crystal	symmetry	theory	remark	K/G	speed of sound (longitudinal) [km s⁻¹]	vt [km s⁻¹]	mean sound velocity vm [km s⁻¹]	Debye characteristic temperature [K]	lower limit of lattice thermal conductivity [W m⁻¹ K⁻¹]
monoclinic HfNbCuSi2	#12	DFT (r2SCAN)	metallic, and in good metals electrons carry most of the heat	1.64	6.16	3.57	3.97	478	1.2
Ag2SiF6	C2/m	DFT (r2SCAN)	-	4.43	2.57	1.07	1.21	153	0.47